First-principles data

formula	case	theory	remark	result
H interstitial in amorphous Ga-Zn-O (Ga:Zn = 5:1)	E<sub>F</sub> at the CBM, referenced to ½H<sub>2</sub>	HSE06 (relaxed in HSE06)	a learned potential made the glass; not checked against measurements	std. dev. over samples of E<sub>f</sub> at the most stable site, charge +1 0.27 eV; sample-to-sample spread (1σ) in the formation energy at the most stable site for charge -1, taking only the hydride form for charge -1 0.16 eV
an O vacancy in amorphous In-Ga-Zn oxide (In:Ga:Zn = 2:1:3)	Fermi level at the conduction band minimum, against ½O2	HSE06 (relaxed in HSE06)	a learned potential made the glass; not checked against measurements	std. dev. over samples of E<sub>f</sub> at the most stable site, charge +2 0.38 eV; std. dev. over samples of E<sub>f</sub> at the most stable site, charge 0 0.14 eV
H at an interstitial site in low-density amorphous InGaZnO<sub>4</sub>, ρ = 5.24 g cm⁻³	E<sub>F</sub> at the CBM, referenced to ½H<sub>2</sub>	HISS	a learned potential made the glass; not checked against measurements	std. dev. over samples of E<sub>f</sub> at the most stable site, charge +1 0.19 eV; sample-to-sample spread (1σ) in the formation energy at the most stable site for charge -1, taking only the hydride form for charge -1 0.25 eV
oxygen vacancy (V_O) in amorphous indium gallium zinc oxide with In:Ga:Zn = 4:2:3	E<sub>F</sub> at the CBM, referenced to ½O<sub>2</sub>	HSE06 (relaxed in HSE06)	a learned potential made the glass; not checked against measurements	std. dev. over samples of E<sub>f</sub> at the most stable site, charge +2 0.12 eV; std. dev. over samples of E<sub>f</sub> at the most stable site, charge 0 0.24 eV
hydrogen interstitial defect in amorphous In-Ga-Zn oxide of metal composition In:Ga:Zn = 2:3:1	E<sub>F</sub> at the CBM, referenced to ½H<sub>2</sub>	HSE	a learned potential made the glass; not checked against measurements	std. dev. over samples of E<sub>f</sub> at the most stable site, charge +1 0.18 eV; sample-to-sample spread (1σ) in the formation energy at the most stable site for charge -1, taking only the hydride form for charge -1 0.19 eV
an O vacancy in amorphous In-Ga-Zn oxide (In:Ga:Zn = 2:1:1)	Fermi level at the conduction band minimum, against ½O2	HISS	a learned potential made the glass; not checked against measurements	std. dev. over samples of E<sub>f</sub> at the most stable site, charge +2 0.13 eV; std. dev. over samples of E<sub>f</sub> at the most stable site, charge 0 0.26 eV
an O vacancy in amorphous In-Zn oxide (In:Zn = 1:2)	Fermi level at the conduction band minimum, against ½O2	r²SCAN	a learned potential made the glass; not checked against measurements	std. dev. over samples of E<sub>f</sub> at the most stable site, charge +2 0.24 eV; std. dev. over samples of E<sub>f</sub> at the most stable site, charge 0 0.24 eV
an O vacancy in amorphous In-Ga-Zn oxide (In:Ga:Zn = 2:1:2)	Fermi level at the conduction band minimum, against ½O2	DD-PBE0	a learned potential made the glass; not checked against measurements	std. dev. over samples of E<sub>f</sub> at the most stable site, charge +2 0.11 eV; std. dev. over samples of E<sub>f</sub> at the most stable site, charge 0 0.18 eV